DFT results

Within ωB97M-V/C-PCM//B3LYP-D4, Ga–N bond scission in aqueous Ga(OH)₂(H₂O)-NHGa(OH)₂(H₂O), a molecular model of GaN, by H2O with the aid of NH₃ (with 3 extra water molecules treated explicitly, 1 mol L⁻¹ etchant, via hydrolysis) (remark: this method missed its lab check; the change with temperature is unreliable; the metal has fewer neighbors than in many solids, so may react far more easily than its film; the metal may hold too few waters; ωB97M-V's barriers on metals are below measured ones; forms with a further bridge, which can be much lower, were left out) is found to have a log10 of the per-bond transition state theory rate in s⁻¹ at 80 °C in 1 M etchant of 4.8.
Within RPBE//rev-vdW-DF2, the reaction COOH* → CO* + OH* on Rh(211) is found to have a forward barrier E_a,fwd, referenced to the adsorbed reactant of 0.47 eV.
the reaction O2* → 2 O* on Ru(0001) precovered with 1.9 (EtCp) per nm² (1.59 nm² cell) was studied in optB88-vdW//rev-vdW-DF2 (remark: the same calculation in rev-vdW-DF2 missed its lab check on clean surfaces' barriers; no saddle, as the path falls straight to the products; the top lies below the separated reactants or products), where its maximum of the proposed path's energy profile (separately adsorbed products set to zero) equals 3.34 eV.
An O atom (bonded to 2 In, 1 Ga and 1 Zn; 2.72 Å from the defect) at an O vacancy holding two H (charge 0; as two H on metals; the missing O was bonded to 1 Ga and 3 Zn; nearest metals Zn at 1.7 Å, Zn at 1.9 Å, Zn at 2.5 Å, Ga at 3.1 Å and In at 3.4 Å) in amorphous InGaZnO₄ (a-InGaZnO₄) was studied in LAK on r2SCAN geometries (remark: such values missed their lab check; a learned potential made the glass), where its ¹⁷O quadrupole coupling constant (C_Q) equals 2.24 MHz.